Q: What does PBEsol give for TiNbRu2 (space group P4/mmm) (-2.25% uniaxial strain along [110], other dimensions held)?
A: The D(E) averaged from about 0.2 eV below to about 0.2 eV above E$_{F}$ is 0.749 states/eV per atom, the Fermi-surface average of v$_{F}$ is 3.694 10⁵ m/s, the energy relative to the unstrained structure is 9.766 meV/atom and the uniaxial stress σ (positive in tension) is -8.664 GPa.

Q: What does PBE give for GaInP$_{2}$ (space group P4/mmm, No. 123)?
A: The D(E) averaged from about 0.2 eV below to about 0.2 eV above E$_{F}$ is 0.334 states/eV per atom.

Task: estimate the PBE+D2 result for ScBN$_{2}$ (space group P$\bar{6}$m2, No. 187).
Answer: D(E) averaged from about 0.2 eV below to about 0.2 eV above E$_{F}$ 0.399 states/eV per atom and Fermi-surface average of v$_{F}$ 1.775 10⁵ m/s

Q: What does PBE give for SnAlMg$_{6}$ (space group P$\bar{6}$m2, No. 187) (+1.5% isotropic strain within the (11$\bar{2}$0) plane)?
A: The D(E) averaged from about 0.2 eV below to about 0.2 eV above E$_{F}$ is 0.387 states/eV per atom, the energy relative to the unstrained structure is 2.326 meV/atom and the avg. in-plane stress (+ = tension) is 1.077 GPa.

Task: estimate the PBEsol result for MoOS (space group Cmmm, No. 65).
Answer: D(E) averaged from about 0.2 eV below to about 0.2 eV above E$_{F}$ 0.451 states/eV per atom

Q: What does MS2 give for AlGaNSb (space group Pmm2, No. 25)?
A: The D(E) averaged from about 0.2 eV below to about 0.2 eV above E$_{F}$ is 0.237 states/eV per atom and the Fermi-surface average of v$_{F}$ is 8.653 10⁵ m/s.

Q: What does PBE give for SrFeZrTiO6 (space group F-43m)?
A: The D(E) averaged from about 0.2 eV below to about 0.2 eV above E$_{F}$ is 0.402 states/eV per atom, the near-E$_{F}$ spin polarization is -100 % and the maximum atom-resolved spin moment is 3.548 μB.

Q: What does LDA give for Pb$_{3}$GeSn$_{2}$ (space group I$\bar{4}$m2, No. 119) (external pressure of 3 GPa)?
A: The D(E) averaged from about 0.2 eV below to about 0.2 eV above E$_{F}$ is 0.144 states/eV per atom.

Task: estimate the optB86b-vdW result for a freestanding sheet of tantalum(IV) telluride (TaTe$_{2}$).
Answer: D(E) averaged from about 0.2 eV below to about 0.2 eV above E$_{F}$ 0.720 states/eV per atom

Q: What does LDA give for Si$_{2}$CGe (space group P3m1, No. 156) (uniaxial strain ε = -2.4% along [0001])?
A: The D(E) averaged from about 0.2 eV below to about 0.2 eV above E$_{F}$ is 0.204 states/eV per atom, the Fermi-surface average of v$_{F}$ is 5.095 10⁵ m/s, the energy relative to the unstrained structure is 7.486 meV/atom and the uniaxial stress σ (positive in tension) is -7.351 GPa.

Task: estimate the LDA result for RuV$_{2}$MnO$_{6}$ (space group R3, No. 146).
Answer: D(E) averaged from about 0.2 eV below to about 0.2 eV above E$_{F}$ 0.721 states/eV per atom, near-E$_{F}$ spin polarization 68.90 % and maximum atom-resolved spin moment 3.713 μB

Q: What does PBE give for Sn$_{2}$Cu$_{2}$La (space group P4/nmm, No. 129) (ε = +4.5% along [001], all other strain components zero) (remark: doubtful: the k-mesh, or the interpolation on it, may be too coarse)?
A: The D(E) averaged from about 0.2 eV below to about 0.2 eV above E$_{F}$ is 0.393 states/eV per atom.

Task: estimate the PBEsol result for platinum monosilicide (PtSi) (space group P2$_{1}$3, No. 198).
Answer: D(E) averaged from about 0.2 eV below to about 0.2 eV above E$_{F}$ 0.246 states/eV per atom

Q: What does PBE give for Cu$_{2}$Mn$_{6}$CO (space group P4/mmm, No. 123)?
A: The D(E) averaged from about 0.2 eV below to about 0.2 eV above E$_{F}$ is 0.658 states/eV per atom, the near-E$_{F}$ spin polarization is -11.54 % and the maximum atom-resolved spin moment is 3.145 μB.

Q: What does PBE+D3(BJ) give for Ga$_{4}$S$_{3}$Te$_{3}$ (space group Cm, No. 8) (remark: doubtful)?
A: The D(E) averaged from about 0.2 eV below to about 0.2 eV above E$_{F}$ is 0.049 states/eV per atom.

Task: estimate the PBEsol result for HAsTe$_{3}$ (space group R$\bar{3}$, No. 148).
Answer: D(E) averaged from about 0.2 eV below to about 0.2 eV above E$_{F}$ 0.467 states/eV per atom